In2GeSiO7 (Cm) was studied in SevenNet-0 (machine-learned potential), where its volume equals 12.9 Å^3/atom.